SevenNet-l3i5 (machine-learned potential) run on TiBiSe₂ in P6̄m2, (112̄0) face, 3.5 Å film finished: surface formation energy = 0.52 J/m²